Within DFT (r2SCAN), orthorhombic intermetallic LaMg2InSn in #63 is found to have a calculated band gap with spin-orbit coupling of 0.00 eV.
Within DFT (r2SCAN), trigonal Ba3ScTa2O9 (barium scandium tantalum oxide) in #164 is found to have a calculated band gap with spin-orbit coupling of 0.00 eV.
monoclinic Y6Si2Te3S in #12 was studied in r2SCAN+rVV10, where its calculated band gap with spin-orbit coupling equals 0.00 eV.
tetragonal Pt5AlP (platinum aluminum phosphide) in #123 was studied in DFT (r2SCAN), where its calculated band gap with spin-orbit coupling equals 0.00 eV.
Within DFT (r2SCAN), tetragonal Ca2Ir2GeSi in #99 is found to have a calculated band gap with spin-orbit coupling of 0.00 eV.
tetragonal intermetallic TiRhPdSn in #119 was studied in DFT (r2SCAN), where its calculated band gap with spin-orbit coupling equals 0.00 eV.
Within r2SCAN+U+rVV10, tetragonal Rb2CoI5 (rubidium cobalt iodide) in #107 is found to have a calculated band gap with spin-orbit coupling of 0.00 eV.
Within DFT (r2SCAN), orthorhombic intermetallic Sc3HfGa4 in #51 is found to have a calculated band gap with spin-orbit coupling of 0.00 eV.
tetragonal intermetallic Rh2ZrSn in #139 was studied in DFT (r2SCAN), where its calculated band gap with spin-orbit coupling equals 0.00 eV.
Within hybrid DFT (HSE06), Pb6S5 in C2/m is found to have a calculated band gap with spin-orbit coupling of 0.00 eV.
cubic intermetallic TaCoRuGa in #216 was studied in DFT (r2SCAN), where its calculated band gap with spin-orbit coupling equals 0.00 eV.
Within DFT (r2SCAN), tetragonal intermetallic Hf2ZrPt2 in #127 is found to have a calculated band gap with spin-orbit coupling of 0.00 eV.
monoclinic Na2Cr3Te2Se4 in #12 was studied in DFT (r2SCAN), where its calculated band gap with spin-orbit coupling equals 0.00 eV.
Within DFT (r2SCAN), orthorhombic intermetallic HfVFe in #74 is found to have a calculated band gap with spin-orbit coupling of 0.00 eV.
Within DFT (r2SCAN), orthorhombic intermetallic YPbSn in #63 is found to have a calculated band gap with spin-orbit coupling of 0.00 eV.
Within DFT (r2SCAN), YCu2Au4Al in R-3m is found to have a calculated band gap with spin-orbit coupling of 0.00 eV.
Within hybrid DFT (HSE06), orthorhombic Ca2RhIrN2 (calcium rhodium iridium nitride) in #47 is found to have a calculated band gap with spin-orbit coupling of 0.00 eV.
tetragonal La2Bi2TeSe in #99 was studied in hybrid DFT (HSE06), where its calculated band gap with spin-orbit coupling equals 0.00 eV.
monoclinic PdAu2Ge4 (palladium gold germanide) in #10 was studied in DFT (r2SCAN), where its calculated band gap with spin-orbit coupling equals 0.00 eV.
Within DFT (r2SCAN), orthorhombic intermetallic Mg2Pt5Au in #55 is found to have a calculated band gap with spin-orbit coupling of 0.00 eV.
Within DFT (r2SCAN), rhombohedral intermetallic BaMg2Au4Al in #166 is found to have a calculated band gap with spin-orbit coupling of 0.00 eV.
Within hybrid DFT (HSE06), hexagonal ScAuGe (scandium gold germanide) in #187 is found to have a calculated band gap with spin-orbit coupling of 0.00 eV.
monoclinic intermetallic La8Zn2Sn in #12 was studied in DFT (r2SCAN), where its calculated band gap with spin-orbit coupling equals 0.00 eV.
tetragonal La2Ir4SnSb3 (lanthanum iridium tin antimonide) in #115 was studied in DFT (r2SCAN), where its calculated band gap with spin-orbit coupling equals 0.00 eV.